1. KNbTe2 (space group P6_3/mmc), elements: Nb and Te: r2SCAN+rVV10 minimum Nb/Te site-exchange energy 5.53 eV